CoAl2Si2 (cobalt aluminum silicide) in C2/m, monoclinic was studied in PET-OMat-S (machine-learned potential), where its bulk elastic modulus equals 119 GPa.